r2SCAN meta-GGA predicts that Co3B in Pnma has a plasma energy of 3.03 eV, an rms electron group velocity at E_F of 2.07 ×10⁵ m/s, a ρ_0λ product of 14.7 ×10⁻¹⁶ Ω m², a ħω_p,min of 2.89 eV, a maximum Drude plasma frequency of 3.12 eV and an electrical resistivity times electron mean free path (ρ·λ) for transport along the best axis of 13.4 ×10⁻¹⁶ Ω m².
r2SCAN meta-GGA gives Rh₃NiLa₂As₄ in P-4m2, no. 115 a plasma energy of 3.37 eV, an rms electron group velocity at E_F of 3.61 ×10⁵ m/s, a ρ_0λ product of 16.6 ×10⁻¹⁶ Ω m², a ħω_p,min of 2.11 eV, a maximum Drude plasma frequency of 3.85 eV and an electrical resistivity times electron mean free path (ρ·λ) for transport along the best axis of 13.1 ×10⁻¹⁶ Ω m².
r2SCAN meta-GGA predicts that Ru₄Y₅Si₁₄ in P2₁/c, no. 14 has a plasma energy of 1.69 eV, an rms electron group velocity at E_F of 2.40 ×10⁵ m/s, a ρ_0λ product of 47.1 ×10⁻¹⁶ Ω m², a ħω_p,min of 1.36 eV, a maximum Drude plasma frequency of 2.17 eV and an electrical resistivity times electron mean free path (ρ·λ) for transport along the best axis of 34.7 ×10⁻¹⁶ Ω m².
r2SCAN+rVV10 predicts that AgPdBa₄ in C2/c, no. 15 has a plasma energy of 2.30 eV, an rms electron group velocity at E_F of 3.44 ×10⁵ m/s, a ρ_0λ product of 33.9 ×10⁻¹⁶ Ω m², a ħω_p,min of 2.19 eV, a maximum Drude plasma frequency of 2.42 eV and an electrical resistivity times electron mean free path (ρ·λ) for transport along the best axis of 31.1 ×10⁻¹⁶ Ω m².
r2SCAN meta-GGA predicts that Al₃FeTa₂ in P6₃/mmc, no. 194 has a plasma energy of 2.60 eV, an rms electron group velocity at E_F of 3.32 ×10⁵ m/s, a ρ_0λ product of 25.7 ×10⁻¹⁶ Ω m², a ħω_p,min of 2.57 eV, a maximum Drude plasma frequency of 2.66 eV and an electrical resistivity times electron mean free path (ρ·λ) for transport along the best axis of 24.8 ×10⁻¹⁶ Ω m².
r2SCAN meta-GGA gives La2Ni2Pd in P4/mbm a plasma energy of 3.48 eV, an rms electron group velocity at E_F of 3.95 ×10⁵ m/s, a ρ_0λ product of 16.9 ×10⁻¹⁶ Ω m², a ħω_p,min of 3.21 eV, a maximum Drude plasma frequency of 3.98 eV and an electrical resistivity times electron mean free path (ρ·λ) for transport along the best axis of 13.5 ×10⁻¹⁶ Ω m².
r2SCAN meta-GGA predicts that Ti2Pd9Al in P4/mmm has a plasma energy of 2.63 eV, an rms electron group velocity at E_F of 3.28 ×10⁵ m/s, a ρ_0λ product of 27.8 ×10⁻¹⁶ Ω m², a ħω_p,min of 2.20 eV, a maximum Drude plasma frequency of 2.82 eV and an electrical resistivity times electron mean free path (ρ·λ) for transport along the best axis of 25.5 ×10⁻¹⁶ Ω m².
r2SCAN meta-GGA gives Bi₂Pd₅Sr in Immm, no. 71 a plasma energy of 3.75 eV, an rms electron group velocity at E_F of 5.09 ×10⁵ m/s, a ρ_0λ product of 18.9 ×10⁻¹⁶ Ω m², a ħω_p,min of 3.54 eV, a maximum Drude plasma frequency of 3.92 eV and an electrical resistivity times electron mean free path (ρ·λ) for transport along the best axis of 16.1 ×10⁻¹⁶ Ω m².